DFT results

At the PBE+SOC level, Se (P3_121) (remark: doubtful: it relaxed to a cell whose proportions differ from the given one's by over 8%) shows an incompressibility of 9 GPa. In the lab, it shows a bulk modulus of 9.1 GPa (hexagonal, 298 K).
According to rSCAN, PtCs3F5 (P4/mbm) has a calculated band-gap energy of 3.28 eV.
According to GW (G0W0@PBE), CuAgCl2 (P-4m2) (at 4 GPa) has a calculated direct gap Eg,dir of 1.161 eV.
At the r²SCAN+rVV10 level, MoWN2 (Pmm2) (-0.75% strain applied along the [010] axis) shows a cell volume per atom of 10.1 Å3/atom.